First-principles data

At the HSE06 hybrid DFT level, orthorhombic Zr2La2O7 [Cmc2_1] shows an ion-clamped dielectric constant of 4.11, a RI of 2.03, a n_max − n_min of 0.044, a reflectivity below the band gap of 0.115 and an electronic polarizability volume of 19.8 Å³ per formula unit.
At the HSE06 hybrid DFT level, hexagonal GaInO3 [P6_3/mmc] shows an ion-clamped dielectric constant of 3.86, a RI of 1.96, a n_max − n_min of 0.028, a reflectivity below the band gap of 0.106 and an electronic polarizability volume of 6.70 Å³ per formula unit.
At the r2SCAN and r2SCAN+rVV10 level, monoclinic ZnSeO3·H2O [P2_1/c] shows an ion-clamped dielectric constant of 3.19, an ε_ion of 3.84, a RI of 1.78, a n_max − n_min of 0.142, a reflectivity below the band gap of 0.079 and an electronic polarizability volume of 8.65 Å³ per formula unit.
According to HSE06 hybrid DFT, trigonal TaTiYO6 [P-31c] has an ion-clamped dielectric constant of 4.29, a RI of 2.07, a n_max − n_min of 0.240, a reflectivity below the band gap of 0.122 and an electronic polarizability volume of 14.0 Å³ per formula unit.